Calculated properties

| formula | symmetry | theory | remark | E_mix (ref. SnSi2CGe2 and PbSi2CGe2, both Cm) [meV/atom] |
|---|---|---|---|---|
| monoclinic SnPbSi4C2Ge4 | Cm, no. 8 | PET-OMat-S (machine-learned potential) | doubtful: the cell and its end members may not have kept one structure | 18.36 |